DFT results

Sr2P2S6 (P21/c, no. 14), Se at the S position, Wyckoff site 4e at 0.28, 0.69, 0.96, growth conditions giving the lowest defect formation energy / r2SCAN with HSE06 band edges (remark: further charges may be stable) / defect formation energy at mid-gap 0.02 eV
CsCdAsSe3 (P21/c, no. 14), Cd vacancy defect, at the chemical potential limit most favorable to the defect / r2SCAN+rVV10 with HSE06 band edges / defect formation energy at mid-gap 0.78 eV
half-Heusler TmPtSb, C at the Sb position, at the chemical potential limit most favorable to the defect / r2SCAN with HSE06 band edges / defect formation energy at mid-gap 4.72 eV
La3Cu3Sb4 (I-43d, no. 220), La vacancy defect, at the chemical potential limit most favorable to the defect / r2SCAN with HSE06 band edges / defect formation energy at mid-gap 2.37 eV
AgCuHgSiS4 (I-4, no. 82), H in an interstitial position, at the chemical potential limit most favorable to the defect / r2SCAN with HSE06 band edges (remark: further charges may be stable) / defect formation energy at mid-gap 1.17 eV
cristobalite-type BAsO4 (I-4, no. 82), Fe at the As position, at the chemical potential limit most favorable to the defect / r2SCAN with HSE06 band edges (remark: further charges may be stable) / defect formation energy at mid-gap 2.85 eV
Sr6ScAl(BO3)6 (R-3, no. 148), N at the O position, 18f site at (0.03, 0.88, 0.14), most favorable growth conditions for the defect / r2SCAN with HSE06 band edges / defect formation energy at mid-gap 1.76 eV
stannite-type CuZn2GaSe4, F at the Se position, at the chemical potential limit most favorable to the defect / r2SCAN with HSE06 band edges / defect formation energy at mid-gap 1.63 eV